DFT results

Q: What does HSE06 (relaxed in HSE06) give for interstitial F in amorphous In-Ga oxide (In:Ga = 3:1) (mean over sites) (remark: a learned potential made the glass; not checked against measurements; a lower hop is often missed; one hop doesn't show how mobile it is)?
A: The lowest single-hop barrier (charge -1, F moves to another place) is 0.94 eV.

Task: estimate the GGA-PBEsol result for As migration by the interstitial mechanism in BN (F-43m) (path: the lowest for long-range travel, charge -1) (remark: a rival form or path lies close; not checked against measurements).
Answer: lowest principal value of the saddle's elastic dipole less the ground state's orientation average (positive if it expands the crystal) -17.8 eV, middle principal value of the saddle's elastic dipole less the ground state's orientation average (positive if it expands the crystal) -2.0 eV and highest principal value of the saddle's elastic dipole less the ground state's orientation average (positive if it expands the crystal) 20.5 eV

Q: What does B3LYP-D4/C-PCM give for the first transition state in the aqueous cleavage of the Si-O bond of Si(OH)3-OH by F⁻ (1 further explicit water, etchant at 1 mol/L, associative path; at this point: Si-F forms)?
A: The Si-O distance (bond to the leaving group) is 1.670 Å, the magnitude of the imaginary frequency is 176 cm-1, the Si-F distance (forming bond) is 2.259 Å and the angle between the forming bond and the bond to the leaving group is 177 degrees.

Q: What does HSE06 (relaxed in HSE06) + transition-state theory with r2SCAN prefactors give for interstitial H in amorphous In-Ga oxide (In:Ga = 2:1) (mean over sites) (remark: a learned potential made the glass; not checked against measurements; only 9 of 32 sites gave a value; in r2SCAN it would probably ionise first at some sites; a larger cell would probably lower r2SCAN's barrier at most sites)?
A: The log10 of the lowest-barrier hop's rate per second (charge -1, from H on metal to a hydroxyl, at 100 °C) is -1.9 and the log10 of the lowest-barrier hop's rate per second (charge -1, from H on metal to a hydroxyl, at 250 °C) is 2.5.